First-principles data

Formula & Symmetry & Theory & Result \\
\hline
tetragonal ordered TlCd₀.₅Zn₀.₅F₃ & P4/mmm, No. 123 & DFT (r2SCAN) & electron effective mass mn* (density of states) 0.57 m0; electron effective density of states (Nc) at 300 K 1.1e+19 per cm³; energy separation between the two lowest conduction bands 1.24 eV; hole effective mass 0.94 m0; DOS effective mass m*_DOS (holes) 2.2 m0; VB effective density of states at 300 K 8e+19 per cm³ \\
tetragonal Ba₂Cu₂CmNbO₈ & P4/mmm, No. 123 & DFT (r2SCAN) & electron effective mass mn* (density of states) 1.9 m0; electron effective density of states (Nc) at 300 K 6.6e+19 per cm³; energy of the next same-spin conduction band above the lowest conduction band 0.00 eV; hole effective mass 4.0 m0; DOS effective mass m*_DOS (holes) 4.5 m0; VB effective density of states at 300 K 2.4e+20 per cm³ \\
trigonal MnSnTeO₆ & P-31c, No. 163 & r2SCAN+U & electron effective mass mn* (density of states) 0.33 m0; electron effective density of states (Nc) at 300 K 4.8e+18 per cm³; energy of the next same-spin conduction band above the lowest conduction band 1.41 eV; hole effective mass 16 m0; DOS effective mass m*_DOS (holes) 20 m0; VB effective density of states at 300 K 2.3e+21 per cm³ \\
huntite-type cerium scandium borate & - & r2SCAN+U & electron effective mass mn* (density of states) 27 m0; electron effective density of states (Nc) at 300 K 3.5e+21 per cm³; energy of the next same-spin conduction band above the lowest conduction band 0.02 eV; opposite-spin CB edge relative to the overall CB minimum 0.82 eV; DOS effective mass m*_DOS (holes) 23 m0; VB effective density of states at 300 K 2.8e+21 per cm³ \\
monoclinic K₂TlYO₄ & P2/m, No. 10 & DFT (r2SCAN) & electron effective mass mn* (density of states) 0.37 m0; electron effective density of states (Nc) at 300 K 5.7e+18 per cm³; energy separation between the two lowest conduction bands 3.25 eV; hole effective mass 2.3 m0; DOS effective mass m*_DOS (holes) 6.2 m0; VB effective density of states at 300 K 3.9e+20 per cm³ \\
SiH4Se & Amm2 & r2SCAN+rVV10 & electron effective mass mn* (density of states) 0.83 m0; electron effective density of states (Nc) at 300 K 1.9e+19 per cm³; energy separation between the two lowest conduction bands 1.82 eV; hole effective mass 1.2 m0; DOS effective mass m*_DOS (holes) 1.4 m0; VB effective density of states at 300 K 4.4e+19 per cm³ \\
C14H18O10S2 & P-1 & r2SCAN+rVV10 & electron effective mass mn* (density of states) 9.8 m0; electron effective density of states (Nc) at 300 K 7.7e+20 per cm³; energy separation between the two lowest conduction bands 0.69 eV; hole effective mass 5.7 m0; DOS effective mass m*_DOS (holes) 4.5 m0; VB effective density of states at 300 K 2.4e+20 per cm³ \\
tetragonal Ag₂ZrF₆ & P4₂/mnm, No. 136 & DFT (r2SCAN) & electron effective mass mn* (density of states) 0.63 m0; electron effective density of states (Nc) at 300 K 1.2e+19 per cm³; energy separation between the two lowest conduction bands 1.01 eV; hole effective mass 9.8 m0; DOS effective mass m*_DOS (holes) 7.8 m0; VB effective density of states at 300 K 5.5e+20 per cm³ \\